DFT results

When In2V3Cl8 (space group C2/m) is calculated with r²SCAN+U+rVV10, the m*_DOS,h is 8.0 m_e, the valence-band effective DOS at room temperature is 5.7e+20 cm⁻³ and the energy offset ΔE to the next same-spin valence band is 0.00 eV. When MgCsAsS₃ (space group P2₁/m) is calculated with r²SCAN+rVV10, the m*_DOS,h is 3.5 m_e, the valence-band effective DOS at room temperature is 1.6e+20 cm⁻³ and the E(VB) − E(VB−1) is 0.07 eV. We ran r²SCAN+rVV10 on AgBSe₂ (space group C2/c) and found that its m*_DOS,h is 1.2 m_e, its valence-band effective DOS at room temperature is 3.5e+19 cm⁻³ and its E(VB) − E(VB−1) is 0.74 eV. When Bi(TeO3)I (space group P21/c) is calculated with r²SCAN+rVV10, the m*_DOS,h is 6.1 m_e, the valence-band effective DOS at room temperature is 3.8e+20 cm⁻³ and the E(VB) − E(VB−1) is 0.00 eV. When CeAgNa₂Br₈ (space group P1̄) is calculated with r²SCAN+rVV10, the m*_DOS,h is 8.6 m_e, the valence-band effective DOS at room temperature is 6.3e+20 cm⁻³ and the energy offset ΔE to the next same-spin valence band is 0.21 eV. When Li(NH3)At (space group P21) is calculated with r²SCAN+rVV10, the m*_DOS,h is 2.5 m_e, the valence-band effective DOS at room temperature is 9.8e+19 cm⁻³ and the E(VB) − E(VB−1) is 0.04 eV. We ran r²SCAN+rVV10 on C₈H₇BF₃K (space group Pca2₁) and found that its m*_DOS,h is 11 m_e, its valence-band effective DOS at room temperature is 8.7e+20 cm⁻³ and its E(VB) − E(VB−1) is 0.00 eV. We ran r²SCAN+rVV10 on USbS₄ (space group C2/m) and found that its m*_DOS,h is 1.9 m_e, its valence-band effective DOS at room temperature is 6.6e+19 cm⁻³ and its energy offset ΔE to the next same-spin valence band is 0.02 eV.